First-principles data

MgVO3 (space group Cmcm, orthorhombic), Mn-for-Mg substitution (Mn_{Mg}), 1/6 substitution | v2-sregTM | net spin moment of the cell 11 μB | largest spin moment on one atom 4.360 μB
CaMg3Nb2N6 (space group P1, triclinic) | PBEsol | static permittivity 36.2
MoRu3Al2 (space group Cmmm, orthorhombic) | OFR2 | density of states within about 0.4 eV of the Fermi level 0.376 states/eV per atom
Pt2Ge (space group P31m, trigonal), Cu-for-Ge substitution (CuGe) (site 1 of 2), 1/9 substitution | PBEsol | density of states within about 0.4 eV of the Fermi level 0.429 states/eV per atom
Sr2AuCu (space group P2_1/m, monoclinic) | LDA (remark: doubtful: it includes the strain energy of another functional's geometry) | energy of formation -0.40 eV per atom
V8Ru (space group I4/mmm, tetragonal) | PBEsol | lowest optical phonon at the zone centre (negative if imaginary) 150.9 cm⁻¹
Nb3Se4 (space group P6_3/m, hexagonal), Rh-for-Nb substitution (RhNb), 8.33% Rh substitution | r2SCAN | density of states within about 0.4 eV of the Fermi level 0.404 states/eV per atom
Ca5PdAu4(110) (space group P4/mmm, tetragonal), thickness t = 10.0 Å | PBEsol | density of states within about 0.2 eV of the Fermi level 0.597 states/eV per atom